| Crystal | Symmetry | Theory | Result |
|---|---|---|---|
| Cu-Ga compound Cu8Ga | I4/mmm | r²SCAN | absorption cross section per particle volume (C_abs/V) for a small sphere immersed in water, 400 to 700 nm 28 μm²/μm³; absorption cross section per particle volume (C_abs/V) for a small sphere immersed in water, 700 to 1350 nm 0.93 μm²/μm³ |
| BaIn5 | P6/mmm | r²SCAN | maximum ρλ over the transport axes 29.1 ×10⁻¹⁶ Ω m² |